{"formula": "MgTl₂SiS₄", "sg": "I4̄2m, tetragonal", "xc": "HSE06", "density [g/cm³]": 4.992, "mean distance to the nearest neighbour [Å]": 2.439, "lattice constant a [Å]": 7.881, "lattice constant c [Å]": 6.313, "mean distance from the S site to its 2 nearest neighbours [Å]": 2.313}
{"formula": "MgNaAgSnS₄", "sg": "I4̄, tetragonal", "xc": "HSE06", "density [g/cm³]": 3.325, "mean distance to the nearest neighbour [Å]": 2.473, "lattice constant a [Å]": 5.989, "lattice constant c [Å]": 11.20, "mean distance from Ag to its 4 nearest neighbours [Å]": 2.628, "mean distance from Na to its 4 nearest neighbours [Å]": 2.696}
{"formula": "CaLa2Se3", "sg": "P-3m1", "xc": "r2SCAN", "density [g/cm³]": 5.527, "mean distance to the nearest neighbour [Å]": 2.988, "lattice constant a [Å]": 4.275, "lattice constant c [Å]": 10.53, "mean distance from the Ca site to its 6 nearest neighbours [Å]": 2.978}
{"formula": "ordered CaS₀.₇₅Se₀.₂₅", "sg": "Pm3̄m, cubic", "xc": "r2SCAN", "density [g/cm³]": 2.917, "mean distance to the nearest neighbour [Å]": 2.879, "lattice constant a [Å]": 5.759, "mean distance from the Ca site to its 6 nearest neighbours [Å]": 2.879}
{"formula": "molybdenum(IV) selenide (MoSe₂)", "sg": "Pnnm, orthorhombic", "xc": "r2SCAN", "density [g/cm³]": 7.248, "mean distance to the nearest neighbour [Å]": 2.510, "lattice constant a [Å]": 5.551, "lattice constant b [Å]": 6.327, "lattice constant c [Å]": 3.312, "mean distance from the Mo site to its 6 nearest neighbours [Å]": 2.523, "lab value": "MoSe2 (2H, P63/mmc): density = 6.9 g/cm³"}
{"formula": "HfTaNbC₃", "sg": "P4mm, tetragonal", "xc": "r2SCAN", "density [g/cm³]": 11.67, "mean distance to the nearest neighbour [Å]": 2.237, "lattice constant a [Å]": 3.200, "lattice constant c [Å]": 13.57, "mean distance from the Hf site to its 6 nearest neighbours [Å]": 2.281}
{"formula": "SiGe₅", "sg": "Imm2, orthorhombic", "xc": "r2SCAN", "density [g/cm³]": 4.854, "mean distance to the nearest neighbour [Å]": 2.420, "lattice constant a [Å]": 3.982, "lattice constant b [Å]": 11.94, "lattice constant c [Å]": 5.630, "mean distance from the Si site to its 4 nearest neighbours [Å]": 2.408}
{"formula": "ordered MnAs₁.₅P₂.₅", "sg": "P1, triclinic", "xc": "r2SCAN", "density [g/cm³]": 5.156, "mean distance to the nearest neighbour [Å]": 2.271, "lattice constant a [Å]": 5.256, "lattice constant b [Å]": 5.985, "lattice constant c [Å]": 5.993, "mean distance from P to its 4 nearest neighbours [Å]": 2.305}
{"formula": "HfIrAl", "sg": "F-43m", "xc": "r2SCAN", "density [g/cm³]": 11.39, "mean distance to the nearest neighbour [Å]": 2.661, "lattice constant a [Å]": 6.145, "mean distance from the Al site to its 4 nearest neighbours [Å]": 2.661}
{"formula": "SnReS4", "sg": "Cm", "xc": "r2SCAN+rVV10", "density [g/cm³]": 5.889, "mean distance to the nearest neighbour [Å]": 2.425, "lattice constant a [Å]": 12.21, "lattice constant b [Å]": 3.291, "lattice constant c [Å]": 6.199, "β of the conventional cell [°]": 101.3}
{"formula": "PtRu", "sg": "R-3m", "xc": "r2SCAN", "density [g/cm³]": 17.10, "mean distance to the nearest neighbour [Å]": 2.728, "lattice constant a [Å]": 2.730, "lattice constant c [Å]": 13.36, "mean distance from the Ru site to its 12 nearest neighbours [Å]": 2.729}
{"formula": "In₂S₂Te", "sg": "I4₁md, tetragonal", "xc": "r2SCAN", "density [g/cm³]": 4.343, "mean distance to the nearest neighbour [Å]": 2.533, "lattice constant a [Å]": 7.625, "lattice constant c [Å]": 11.08, "mean distance from the In site to its 4 nearest neighbours [Å]": 2.576}
{"formula": "RbMg₃ZnPAs₂", "sg": "Pmm2, orthorhombic", "xc": "r2SCAN", "density [g/cm³]": 3.441, "mean distance to the nearest neighbour [Å]": 2.717, "lattice constant a [Å]": 4.259, "lattice constant b [Å]": 4.408, "lattice constant c [Å]": 10.40, "mean distance from the Rb site to its 20 nearest neighbours [Å]": 4.055}
{"formula": "WTi₅C₆", "sg": "P6̄m2, hexagonal", "xc": "PBEsol", "density [g/cm³]": 6.560, "mean distance to the nearest neighbour [Å]": 2.168, "lattice constant a [Å]": 2.977, "lattice constant c [Å]": 16.33, "mean distance from the Ti site to its 6 nearest neighbours [Å]": 2.197}
{"formula": "Cs₄CuAu₂Ag", "sg": "Pmm2, orthorhombic", "xc": "r2SCAN", "density [g/cm³]": 5.567, "mean distance to the nearest neighbour [Å]": 3.110, "lattice constant a [Å]": 4.918, "lattice constant b [Å]": 5.288, "lattice constant c [Å]": 12.58, "mean distance from Au to its 2 nearest neighbours [Å]": 2.684}
{"formula": "LaYAl₂", "sg": "Amm2, orthorhombic", "xc": "r2SCAN", "density [g/cm³]": 4.191, "mean distance to the nearest neighbour [Å]": 2.937, "lattice constant a [Å]": 4.269, "lattice constant b [Å]": 4.548, "lattice constant c [Å]": 11.50}
{"formula": "Tl₂HSBr", "sg": "P4mm, tetragonal", "xc": "r2SCAN", "density [g/cm³]": 6.540, "mean distance to the nearest neighbour [Å]": 2.473, "lattice constant a [Å]": 5.795, "lattice constant c [Å]": 3.946, "mean distance from the Br site to its 18 nearest neighbours [Å]": 3.845}
{"formula": "Ba₂Y₂O₅", "sg": "Ima2, orthorhombic", "xc": "HSE06", "density [g/cm³]": 5.324, "mean distance to the nearest neighbour [Å]": 2.275, "lattice constant a [Å]": 16.69, "lattice constant b [Å]": 6.403, "lattice constant c [Å]": 6.216, "mean distance from Y to its 4 nearest neighbours [Å]": 2.191}
{"formula": "ordered BaS₀.₅Te₀.₅", "sg": "R3m, rhombohedral", "xc": "HSE06", "density [g/cm³]": 4.761, "mean distance to the nearest neighbour [Å]": 3.300, "lattice constant a [Å]": 4.646, "lattice constant c [Å]": 24.31, "shortest distance from Ba to another atom [Å]": 3.233}
{"formula": "Hf3Cu2Ag", "sg": "Cmm2", "xc": "r2SCAN", "density [g/cm³]": 12.12, "mean distance to the nearest neighbour [Å]": 2.731, "lattice constant a [Å]": 4.692, "lattice constant b [Å]": 14.07, "lattice constant c [Å]": 6.399, "mean distance from Cu to its 9 nearest neighbours [Å]": 2.762}
{"formula": "In2H2O2SeS", "sg": "Pm", "xc": "r2SCAN", "density [g/cm³]": 4.709, "mean distance to the nearest neighbour [Å]": 1.630, "lattice constant a [Å]": 6.033, "lattice constant b [Å]": 3.735, "lattice constant c [Å]": 6.262, "β of the conventional cell [°]": 110.5}
{"formula": "CaSrICl3", "sg": "R3m", "xc": "r2SCAN", "density [g/cm³]": 3.156, "mean distance to the nearest neighbour [Å]": 2.954, "lattice constant a [Å]": 4.641, "mean distance from the Ca site to its 7 nearest neighbours [Å]": 2.915}
{"formula": "Ti3CoRh2", "sg": "P4/mmm", "xc": "r2SCAN", "density [g/cm³]": 7.908, "mean distance to the nearest neighbour [Å]": 2.631}
{"formula": "L12 Pt3Ag", "sg": "Pm-3m", "case": "-1.6% uniaxial strain along [001]", "xc": "r2SCAN", "density [g/cm³]": 18.46, "mean distance to the nearest neighbour [Å]": 2.794, "shortest distance from Ag to its first shell of neighbours [Å]": 2.794, "longest distance from Ag to its first shell of neighbours [Å]": 2.826, "mean transverse strain [%]": 0.689}